Formula & Case & Theory & Remark & Result & lab value \\
\hline
a-InGaZnO$_4$ model prepared by cooling at 270 K/ps & O atom (neighbours Ga at 1.78 Å (which has 4 O), Zn at 1.94 Å (4 O), Zn at 2.00 Å (3 O); 2.73 Å from the defect) at an O vacancy holding one H (charge +1; as H on metal; the missing O was bonded to 1 In, 1 Ga and 2 Zn; nearest metals Zn at 1.6 Å, In at 2.2 Å, Zn at 2.6 Å, Ga at 3.1 Å and In at 3.4 Å) & r2SCAN & not checked against measurements; a learned potential made the glass; includes a lasting rearrangement of the glass; without the cell's charged background, about 0.2 eV higher per unit of positive charge; with the core hole its sign may differ & initial-state contribution to the O 1s binding energy shift from the average over O atoms in the defect-free film -0.32 eV; O 1s binding energy shift in the initial-state approximation, relative to the same atom without the defect -0.79 eV & - \\
Ta(OEt)5 adsorbed on α-cristobalite SiO2(101) with 4.9 single silanols per nm² & coverage 0.61 per nm², intact & ωB97M-V//r2SCAN+rVV10 & the same calculation in r2SCAN+rVV10 missed its lab check; counts from the monomer, though the vapour can be largely dimers & binding energy to the surface (negative if bound) -1.60 eV & - \\
pristine monoclinic HfO$_2$($\bar{1}$11) & Hf atom (in C6H18HfN3; bonded to 3 N, and to 3 O of the surface) of the adsorbed product of the step Hf(NMe2)4 → Hf(NMe2)3* + NMe2*, adsorbed at an areal density of 0.76/nm² & HSE06 ΔSCF on r2SCAN+rVV10 geometries & its lab check passed, but had no case like this; its calibration, in a metal, may not carry over; the product may have lower forms; less sure for a transition metal in a compound & Hf 4f7/2 core ionization energy (relative to the vacuum level of the surface with no adsorbate, calibrated using one experimental peak) 21.12 eV & - \\
isolated neutral Fe–Tc atom pair & lowest-lying electronic state obtained & scalar-relativistic r2SCAN & - & relative energy E$_{rel}$ of the second-lowest vs. the lowest electronic configuration found at 1 Å 0.21 eV; relative energy E$_{rel}$ of the second-lowest vs. the lowest electronic configuration found at 1.1 Å 0.06 eV; relative energy E$_{rel}$ of the second-lowest vs. the lowest electronic configuration found at 1.2 Å 0.10 eV; relative energy E$_{rel}$ of the second-lowest vs. the lowest electronic configuration found at 1.3 Å 0.06 eV; relative energy E$_{rel}$ of the second-lowest vs. the lowest electronic configuration found at 1.4 Å 0.08 eV; relative energy E$_{rel}$ of the second-lowest vs. the lowest electronic configuration found at 1.5 Å 0.10 eV & - \\
CN* on Co(0001) & A = 0.85 nm² & RPBE//rev-vdW-DF2 & not checked against measurements; at best metastable in rev-vdW-DF2 & mean formation energy per adsorbate at 10.6 per nm², referenced to CH$_4$(g), NH$_3$(g) and H$_2$(g) 3.50 eV; mean formation energy per adsorbate at 11.8 per nm², referenced to CH$_4$(g), NH$_3$(g) and H$_2$(g) 3.66 eV & - \\
the reaction CH2NHC* → CHNHC* + H* on Ru(10-11) & - & RPBE//rev-vdW-DF2 & not checked against measurements & reaction energy at infinite separation of the adsorbed species -0.17 eV & - \\
Cu at the Σ3 (112)[1-10] symmetric tilt grain boundary in fcc Ir & substituting for Ir, 5.52 solute atoms per nm² & PBEsol + Landauer transport & the same calculation in r2SCAN missed its lab check on pure metals' clean boundaries; may not be converged & impurity-induced excess boundary resistance (resistance × area) 0.239 fΩ m²; specific resistance (resistance × area) 0.802 fΩ m²; average reflection probability R 61.7 %; Landauer conductance per unit area 0.7698 ×10¹⁵ S/m² & - \\
4H-silicon carbide & vacancy-vacancy pair (V$_{\mathrm{Si}}$–V$_{\mathrm{C}}$), 4H polytype, charge 0, spin 1, on the hexagonal site of Si and the quasi-cubic site of C, about Cs symmetry, nucleus: Si with 4 C at 1.83 to 1.90 Å, 1.83 Å from the atom with the most spin, mean of 2 alike & PBEsol on HSE06 geometries & the ground state is unsure & net unpaired spin inside the atomic Voronoi polyhedron 0.014 electrons & - \\
amorphous Al$_2$O$_3$ with 7.2 OH per 100 Å² of surface & reaction Mo(C6H6)2 → Mo(C6H6)* + C6H6, lateral cell area 1.11 nm², under 10 Pa of gas & transition-state theory on rev-vdW-DF2//r2SCAN+rVV10 & this method missed its lab check on sticking probabilities; a higher saddle may lie on the way; a lower path may exist; a structure isn't fully relaxed; an upper limit; one patch of a glass that a learned potential made; other bonds change too; the slab has a lower form & lg(r$_{net}$ / s⁻¹) per site, competing pathways excluded, T = 150 °C -12.2; lg(r$_{net}$ / s⁻¹) per site, competing pathways excluded, T = 250 °C -9.7; lg(r$_{net}$ / s⁻¹) per site, competing pathways excluded, T = 350 °C -7.9; lg(r$_{net}$ / s⁻¹) per site, competing pathways excluded, T = 450 °C -6.7 & - \\
zinc(II) oxide & N at the O position & r2SCAN with HSE06 band edges & the host's gap may be too narrow; this method missed its lab check & ε(+/0) − E$_v$ 0.81 eV; E$_c$ − ε(+/0) 1.73 eV; ε(0/-) − E$_v$ 1.57 eV; E$_c$ − ε(0/-) 0.98 eV & ZnO (P63mc): defect level above the valence band = 1.6 eV (for N, deep acceptor, (0/-1) transition, N on O site, photo-EPR); ZnO (wurtzite, P63mc): defect level above the valence band = 209 meV, or 0.209 eV (for N, acceptor, bulk ZnO, DAP photoluminescence) \\
single HF molecule on freestanding monolayer h-BN with a pore formed by removing one N atom and its three neighbors and replacing the 6 edge atoms with O & - & HSE06-D3(BJ) on r2SCAN+rVV10 geometries & r2SCAN+rVV10 missed its lab check on the few such cases measured & E(physisorbed system) − E(clean surface) − E(free adsorbate) -0.390 eV & - \\
a-In–Ga–Zn–O with cation ratio In:Ga:Zn = 1:3:6 & O atom (bonded to 2 Ga and 1 Zn; 3.89 Å from the defect) at interstitial H (charge -1; as H on metal; nearest metals Zn at 1.7 Å, In at 1.8 Å, In at 2.7 Å, Zn at 3.3 Å and In at 3.4 Å) & r2SCAN & not checked against measurements; a learned potential made the glass; usually not the lowest form at this charge; without the cell's charged background, about 0.2 eV higher per unit of positive charge; with the core hole its sign may differ & initial-state contribution to the O 1s binding energy shift from the average over O atoms in the defect-free film 0.01 eV; O 1s binding energy shift in the initial-state approximation, relative to the same atom without the defect 0.08 eV & - \\
clean W(110) & reaction Hf(NMe2)4 → Hf(NMe2)3* + NMe2* (Hf(NMe2)4 = tetrakis(dimethylamido)hafnium) at a full inhibitor layer of 2,2,6,6-tetramethyl-3,5-heptanedione (enol) (bound by Hthd → C11H19O2* + ½ H2; 1.3 per nm²), supercell area of 1.48 nm² & r2SCAN+rVV10 & not checked against measurements & transition-state level, with the zero of energy at the separated reactants 0.79 eV; E$_{TS}$ − E$_{IS}$, with the adsorbed state as initial state (IS) 1.71 eV; ΔE$_{TS}$, inhibited minus uninhibited surface, each at its best site 4.37 eV; reaction energy to the adsorbed products, relative to the separated reactants 0.08 eV & - \\
antiphase boundary on (0 0 1) with displacement vector 1/2[1 0 0] in fluorite AuAl2 & - & LAK + Landauer transport & the same calculation in r2SCAN missed its lab check on pure metals' clean boundaries & specific resistance (resistance × area) 0.607 fΩ m²; average reflection probability R 30.8 %; Landauer conductance per unit area 0.5078 ×10¹⁵ S/m² & - \\
2×1-reconstructed (100) face of silicon with one hydrogen atom chemisorbed on every dimer atom & band of the C-H stretch of CH3 bonded to N (one mode per cell) at the reacting site after the step Si-H* + Hf(NEtMe)4 → Si-NEtMe* + HfH(NEtMe)3, simulation cell of 1.2 nm² & rev-vdW-DF2 & not checked against measurements; the product may have lower forms & infrared intensity per cell for polarization perpendicular to the surface 18 km/mol & - \\
transfer of one hydrogen atom from Si$_3$H$_8$* to the surface, leaving SiH$_3$SiH$_2$SiH$_2$*, on Ni/Si-terminated NiSi(111) with Si preadsorbed at an areal density of 2.6 nm⁻² & A = 1.16 nm² & rev-vdW-DF2 & this method missed its lab check on clean surfaces' barriers & activation energy (E$_a$) relative to the adsorbed reactant state 0.43 eV; reverse reaction barrier with respect to separately adsorbed products 1.22 eV; transition-state energy referenced to the vapor-phase reactant -0.09 eV & - \\
amorphous In-Ga-Zn oxide (In:Ga:Zn = 2:1:1) & O atom (bonded to 2 In and 1 Zn; to 2 In and 2 Zn without the defect; 1.66 Å from the defect) at interstitial H (charge +1; as a hydroxyl; nearest metals Zn at 2.3 Å, Ga at 2.4 Å, Zn at 2.9 Å, Zn at 3.0 Å and In at 3.0 Å) & LAK on r2SCAN geometries & such values missed their lab check; a learned potential made the glass; the structure isn't a minimum in HSE06 & ¹⁷O C_Q -2.88 MHz & - \\
Hf(NEtMe)4 adsorbed on bare β-Ga2O3(010) & coverage 0.49 per nm², intact & r2SCAN+rVV10 & partly dissociated, with a bond stretched by over 18%; the surface is metastable, as it has a lower form; a bond of the surface opens & min. d(Hf–O), adsorbate Hf to surface O 2.06 Å; min. d(N–Ga), adsorbate N to surface Ga 1.95 Å; largest change in hafnium-nitrogen bond length on adsorption 0.546 Å; largest change in carbon-nitrogen bond length on adsorption 0.062 Å; largest change in carbon-hydrogen bond length on adsorption -0.019 Å & - \\
pristine CoSi$_2$(111) terminated by a complete Si–Co–Si triple layer & surface Co atom (bonded to 7 Si, and to Br of the adsorbate; 0.5 Å below the adsorbate-free surface's top heavy atom) beside reacted HBr (split into Br (on Co and Si) and H (on Co)), adsorbed at an areal density of 0.91/nm² & r2SCAN ΔSCF on r2SCAN+rVV10 geometries & its lab check passed, but had no case like this; other products may be lower & Co 2p3/2 BE shift from the substrate signal -0.33 eV; initial-state Co 2p3/2 chemical shift referenced to the substrate signal -0.15 eV; Co 2p3/2 final-state shift vs. the substrate line -0.18 eV & - \\
the reaction SiHBr2* → SiHBr* + Br* on Si-terminated C49-TiSi2(021) (axes a < c < b) & - & RPBE//rev-vdW-DF2 & the surface itself rearranges; no saddle, as the path falls straight to the products & ΔE$_{max}$ of the proposed path vs. adsorbed reactant 0.58 eV & - \\
Σ3 (111)[1-10] symmetric tilt grain boundary in fcc Rh & pulled along its normal at 0 K with the lateral lattice held, 12-site bicrystal 2.7 Å across at its narrowest with boundaries 13 Å apart, 450 eV cutoff, strain counted from the clean bicrystal's length & r2SCAN & - & distance between the Rh-Rh neighbours that the load stretches most (at 0% strain) 2.69 Å; r$_{void}$ (largest void, to the closest nucleus) at 0% applied strain 1.8 Å & - \\
wz-Al$_{0.75}$Sc$_{0.25}$N with a cation-site La concentration of 16.7% & fully relaxed Al$_{28}$Sc$_{12}$La$_8$N$_{48}$ supercell, one special quasi-random structure & PBEsol & the same calculation in r2SCAN+rVV10 missed its lab check & thickness-mode electromechanical coupling coefficient kt² 13.7 % & - \\
β-silicon nitride & O-Ge pair (O$_{\mathrm{i}}$–Ge$_{\mathrm{Si}}$), -1 charge state, S = 1/2, symmetry close to C1 & HSE06 & this charge is never the stable one & net unpaired spin on all germanium atoms combined 0.00 electrons; net unpaired spin on all nitrogen atoms combined 0.27 electrons; net unpaired spin on all oxygen atoms combined 0.75 electrons; net unpaired spin on all silicon atoms combined -0.01 electrons & - \\
the reaction Al(CH3)3* + MoO2F2* → Al(CH3)3F* + MoO2F* on Mo(110) & - & harmonic transition-state theory on RPBE//rev-vdW-DF2 & only an estimate, as no saddle converged; further bonds break past the saddle & log10 of the forward rate constant in s⁻¹ at 200 °C, per site at unit coverages 5.2; log10 of the forward rate constant in s⁻¹ at 300 °C, per site at unit coverages 6.6; log10 of the forward rate constant in s⁻¹ at 400 °C, per site at unit coverages 7.6; log₁₀(k_−1/s⁻¹), reverse step, per site with θ = 1 for each reacting adsorbate, T = 300 °C 4.0 & - \\